{"formula": "Be4MoO7", "sg": "No. 186", "xc": "HSE06", "computed band gap [eV]": 3.23}